LDA predicts that a neutral F vacancy in H4NF [P63mc] (36-atom cell) (remark: doubtful: the moment doesn't fit the electron count, so bands are partly filled on this k-mesh) has a net spin moment of the cell of 0.625 μB and a largest spin moment on one atom of 0.012 μB. PBEsol gives a neutral Al vacancy (V(Al)) in wurtzite aluminum arsenide [P63mc, hexagonal] (36-site supercell) (remark: doubtful) a net spin moment of the cell of 0.245 μB and a largest spin moment on one atom of 0.031 μB. r2SCAN gives O-site N (N(O)) in wurtzite zinc oxide (1/18 substitution) a net spin moment of the cell of 1 μB and a largest spin moment on one atom of 0.347 μB. B3LYP predicts that In substituting for Ti in cubic SrTiO3 [Pm-3m] (25% In) (remark: doubtful) has a net spin moment of the cell of 0.993 μB.